DFT results

r2SCAN+U predicts that Cr2GeO5 (P-1) has a magnetic moment of 0.0 μB/atom.

DFT (r2SCAN) gives orthorhombic GaN3Zn3 (P212121, orthorhombic) a volume of 12 Å³/atom.

DFT (r2SCAN) gives trigonal N4Sc2Zn3 (P3m1, trigonal) a calculated least direct gap of 1.24 eV.

DFT (r2SCAN) gives tetragonal Ga3Mn5NiV3 (I-4m2, tetragonal) a magnetic moment of 0.8 μB/atom.

DFT (r2SCAN) gives monoclinic GaNi2Ta3 (C2/m, monoclinic) (remark: the magnetic order is undecided) a magnetic moment of 0.1 μB/atom.

r2SCAN+rVV10 gives ReBr2Cl2 (Fdd2) a density of 5.47 g/cm³ and a cohesive energy of 3.32 eV/atom.

In the lab, CuGaSe2 (I-42d) shows a band gap of 1.66 eV (chalcopyrite). hybrid DFT (HSE06) predicts that chalcopyrite CuGaSe2 (I-42d) has a calculated band gap of 1.4 eV.

r2SCAN+U gives VOF (P1) a volume of 11 Å³/atom.

r2SCAN+rVV10 gives In2GeTe4 (P1) a density of 5.79 g/cm³, an energy above competing phases of 27 meV/atom and a cohesive energy of 3.07 eV/atom.

DFT (r2SCAN) predicts that monoclinic CuGeIn2O6 (P21/c, monoclinic) has a largest atomic moment of 0.66 μB, a magnetisation of 0.00 T and a lead of parallel spins over the best other order of -7 meV per magnetic atom.

DFT (r2SCAN) gives rhombohedral Fe4NaSb12 (R3, rhombohedral) a volume of 26 Å³/atom.

r2SCAN+rVV10 predicts that Mg2Ga2PN5 (Pca21) has a density of 4.36 g/cm³, an energy above competing phases of 45 meV/atom and a cohesive energy of 4.67 eV/atom.

DFT (r2SCAN) predicts that the (110) surface of cubic Co2MnRh (F-43m, cubic) has a work function of 4.7 eV.

r2SCAN+rVV10 gives rhombohedral Se3Tl2 (R-3m, rhombohedral) a formation energy of -0.2 eV/atom.

r2SCAN+rVV10 predicts that triclinic Bi2Ca2ClO12P3 (P1, triclinic) has a density of 4.82 g/cm³ and a cohesive energy of 5.29 eV/atom.

DFT (r2SCAN) gives Mn2Pd3S6 (P-3m1) a formation energy of -0.6 eV/atom.